DFT results

With RPBE//rev-vdW-DF2, we obtain for the decomposition of surface-bound MoO2F2 to surface-bound MoO2F and F on Mo(110) already carrying 10.7 F adatoms per nm² (periodic surface cell of 1.12 square nanometres) (remark: the layer has a lower arrangement that the search missed; the saddle has no imaginary mode on a rigid slab; the layer rearranges into a higher form than its reference, and a lower one may exist; an earlier saddle may be higher) an energy of the transition state relative to the gas-phase reactant of -1.05 eV and an energy of the transition state less that on the clean surface, both relative to the gas of 0.98 eV.
With rev-vdW-DF2, we obtain for the reaction Ir(CH2CHCH2)3* → Ir(CH2CHCH2)2(CH2CCH2)* + H* on Ir(111) precovered with 5.6 NH per nm² (1.61 nm² cell) (remark: this method missed its lab check on clean surfaces' barriers; the layer has a lower arrangement that the search missed; the search may have missed a lower arrangement of the layer; any barrier to entering the layer is left out) an energy of the transition state relative to the gas-phase reactant of 0.10 eV.
Calculations on the reaction Al(N(CH3)2)2(CH3)* → Al(N(CH3)2)(CH3)* + N(CH3)2* on Al-terminated Al3Ti(110) precovered with 8.6 C per nm² (periodic surface cell of 1.4 square nanometres) with rev-vdW-DF2 (remark: this method missed its lab check on clean surfaces' barriers; the layer has a lower arrangement that the search missed; the surface itself rearranges; counts from the reactant's rearranged layer; may include a further rebuilding of the surface; any barrier to entering the layer is left out) yield an energy of the transition state relative to the gas-phase reactant of -3.87 eV.
Calculations on the elementary step RhCl(CO)2* → Rh(CO)2* + Cl* on C2H5-covered Rh(111) with 5.0 preadsorbed C2H5 per nm² (periodic surface cell of 1.01 square nanometres) with RPBE//rev-vdW-DF2 yield an energy of the transition state relative to the gas-phase reactant of 0.16 eV and an energy of the transition state less that on the clean surface, both relative to the gas of 1.89 eV.
With RPBE//rev-vdW-DF2, we obtain for Cl loss from adsorbed Al(CH3)2Cl to give Al(CH3)2* and Cl* on the Al/Ni termination of NiAl(110) after preadsorption of 3.2 CH2CHCH2/nm² (periodic surface cell of 0.94 square nanometres) (remark: the saddle has no imaginary mode on a rigid slab) an energy of the transition state relative to the gas-phase reactant of 1.20 eV and an energy of the transition state less that on the clean surface, both relative to the gas of 1.15 eV.
Calculations on Cl transfer to the surface (SiH3Cl* → SiH3* + Cl*) on the Si-terminated TaSi2(10-12) slab with a preadsorbed Br layer of 7.9 atoms nm⁻² (periodic surface cell of 1.53 square nanometres) with RPBE//rev-vdW-DF2 (remark: the layer has a lower arrangement that the search missed; the surface itself rearranges; the layer rearranges into a higher form than its reference, and a lower one may exist; may include a further rebuilding of the surface) yield an energy of the transition state relative to the gas-phase reactant of 2.92 eV.
Calculations on the reaction Si3H8* → SiH3SiH2SiH2* + H* on Si-terminated IrSi(011) (axes b < a < c) precovered with 8.9 Cl per nm² (1.57 nm² cell) with rev-vdW-DF2 (remark: this method missed its lab check on clean surfaces' barriers; the saddle has no imaginary mode on a rigid slab; any barrier to entering the layer is left out; DFT didn't follow the whole path) yield an energy of the transition state relative to the gas-phase reactant of -0.08 eV.
With r²SCAN+rVV10//rev-vdW-DF2, we obtain for the elementary step HCHO* → CH2* + O* on CH2CHCH2-covered Ru(0001) with 2.9 preadsorbed CH2CHCH2 per nm² (periodic surface cell of 1.02 square nanometres) (remark: the same calculation in rev-vdW-DF2 missed its lab check on clean surfaces' barriers; any barrier to entering the layer is left out) an energy of the transition state relative to the gas-phase reactant of -0.70 eV.
Calculations on Si2H6* → 2 SiH3* over Si-terminated tetragonal MoSi2(112) bearing 19.4 Mo atoms/nm² (periodic surface cell of 1.24 square nanometres) with optB88-vdW//rev-vdW-DF2 (remark: the same calculation in rev-vdW-DF2 missed its lab check on clean surfaces' barriers; the surface itself rearranges; the layer rearranges into a lower form than its reference; the path may rise further; only an estimate, as no saddle converged; further bonds break past the saddle) yield an energy of the transition state relative to the gas-phase reactant of -2.91 eV.
With optB88-vdW//rev-vdW-DF2, we obtain for SiH2I2* → SiHI2* + H* on Si-terminated C54-TiSi2(111) with 8.8 Br/nm² preadsorbed (periodic surface cell of 1.36 square nanometres) (remark: the same calculation in rev-vdW-DF2 missed its lab check on clean surfaces' barriers; the layer has a lower arrangement that the search missed; the barrier may be too high, as the path starts above the reactants' lowest state; the surface itself rearranges; counts from the reactant's rearranged layer; the top may be too high, as its layer is in a higher form than the reactant's; the search may have missed a lower arrangement of the layer; may include a further rebuilding of the surface; the layer is metastable) an energy of the transition state relative to the gas-phase reactant of 1.57 eV.
With RPBE//rev-vdW-DF2, we obtain for CoCl2* → CoCl* + Cl* on Si-terminated CoSi2(111) with 9.0 Cl nm⁻² preadsorbed (periodic surface cell of 1.12 square nanometres) (remark: the saddle has no imaginary mode on a rigid slab; the surface itself rearranges; the layer rearranges into a higher form than its reference, and a lower one may exist; may include a further rebuilding of the surface; any barrier to entering the layer is left out; the saddle is mainly another motion than the bond's breaking) an energy of the transition state relative to the gas-phase reactant of 1.82 eV.
With RPBE//rev-vdW-DF2, we obtain for the elementary step SiH3N(CH3)2* → SiH2N(CH3)2* + H* on the Si termination of tetragonal WSi2(112) at 6.4 nm⁻² Br precoverage (periodic surface cell of 1.24 square nanometres) (remark: the layer has a lower arrangement that the search missed; the surface itself rearranges; the layer rearranges into a higher form than its reference, and a lower one may exist; DFT didn't follow the whole path) an energy of the transition state relative to the gas-phase reactant of 2.74 eV.
Calculations on the reaction Cu(P(CH3)3)(acac)* → Cu(acac)* + P(CH3)3* on Al-terminated θ-CuAl2(001) precovered with 5.5 C2H5 per nm² (1.83 nm² cell, acac: acetylacetonate) with RPBE//rev-vdW-DF2 (remark: the surface itself rearranges; the layer rearranges into a higher form than its reference, and a lower one may exist; a lower path, on which other bonds change too, may exist; any barrier to entering the layer is left out) yield an energy of the transition state relative to the gas-phase reactant of 3.57 eV.
Calculations on SiCl4(ads) → SiCl3(ads) + Cl(ads) on iPr-amd-precovered (1.3 nm⁻²) Ni/Si-terminated NiSi(111) (1.54 nm² cell, iPr-amd: N,N'-diisopropylacetamidinate) with RPBE//rev-vdW-DF2 (remark: DFT didn't follow the whole path) yield an energy of the transition state relative to the gas-phase reactant of 1.70 eV.
Calculations on the reaction MoBr4* → MoBr3* + Br* on Si-terminated Mo3Si(110) precovered with 3.7 N(CH3)2 per nm² (1.35 nm² cell) with RPBE//rev-vdW-DF2 (remark: the layer rearranges into a higher form than its reference, and a lower one may exist; the search may have missed a lower arrangement of the layer; any barrier to entering the layer is left out) yield an energy of the transition state relative to the gas-phase reactant of 1.14 eV.
Calculations on the reaction Al(C2H5)2(EtCp)* → Al(C2H5)2* + (EtCp)* on Al/Ru-terminated RuAl(110) with RPBE//rev-vdW-DF2 yield an energy of the transition state relative to the gas-phase reactant of -0.54 eV.
With optB88-vdW//rev-vdW-DF2, we obtain for the reaction Co(Me-amd)2* → Co(CH3NC(CH3)NCH2)(Me-amd)* + H* on Co/Si-terminated CoSi(100) precovered with 3.8 I per nm² (1.56 nm² cell, Me-amd: N,N'-dimethylacetamidinate) (remark: the same calculation in rev-vdW-DF2 missed its lab check on clean surfaces' barriers; the barrier may be far too high, as the path may not begin at the reactant's lowest pose; the search may have missed a lower arrangement of the layer; any barrier to entering the layer is left out) an energy of the transition state relative to the gas-phase reactant of -2.73 eV.
Calculations on CoCl2* dissociation to CoCl* and Cl* on the Al/Co-terminated CoAl(110) surface with 17.6 preadsorbed Co atoms per nm² (periodic surface cell of 0.91 square nanometres) with rev-vdW-DF2 (remark: this method missed its lab check on clean surfaces' barriers; the barrier may be too high, as the path starts above the reactants' lowest state) yield an energy of the transition state relative to the gas-phase reactant of -3.60 eV.
Calculations on Al(C2H5)3* → Al(C2H5)2* + C2H5* on Br-precovered, Al-terminated Al3Ta(110) (5.7 Br/nm²) (periodic surface cell of 1.4 square nanometres) with optB88-vdW//rev-vdW-DF2 (remark: the same calculation in rev-vdW-DF2 missed its lab check on clean surfaces' barriers; the barrier may be far too high, as the path may not begin at the reactant's lowest pose; the layer rearranges into a higher form than its reference, and a lower one may exist; any barrier to entering the layer is left out; only an estimate, as no saddle converged) yield an energy of the transition state relative to the gas-phase reactant of -0.98 eV.
With r²SCAN+rVV10//rev-vdW-DF2, we obtain for H transfer to the surface (Ni(CH2CHCH2)2* → Ni(CH2CHCH2)(CH2CCH2)* + H*) on the Si-terminated NiSi2(111) slab with a preadsorbed Cl layer of 7.8 atoms nm⁻² (periodic surface cell of 1.15 square nanometres) (remark: the same calculation in rev-vdW-DF2 missed its lab check on clean surfaces' barriers; the surface itself rearranges; the layer rearranges into a higher form than its reference, and a lower one may exist) an energy of the transition state relative to the gas-phase reactant of 1.91 eV.
With r²SCAN+rVV10//rev-vdW-DF2, we obtain for the reaction Sc(N(CH3)2)3* → Sc(N(CH3)2)2* + N(CH3)2* on Al/Sc-terminated Al3Sc(111) precovered with 10.3 H per nm² (periodic surface cell of 2.03 square nanometres) (remark: the same calculation in rev-vdW-DF2 missed its lab check on clean surfaces' barriers) an energy of the transition state relative to the gas-phase reactant of -1.20 eV and an energy of the transition state less that on the clean surface, both relative to the gas of 0.99 eV.
Calculations on the reaction Si3H8* → SiH3SiHSiH3* + H* on Si-terminated NbSi2(10-12) precovered with 7.8 CH3O per nm² (1.53 nm² cell) with optB88-vdW//rev-vdW-DF2 (remark: the same calculation in rev-vdW-DF2 missed its lab check on clean surfaces' barriers; the surface itself rearranges; the barrier may be too low, as DFT didn't follow the whole path) yield an energy of the transition state relative to the gas-phase reactant of 1.42 eV.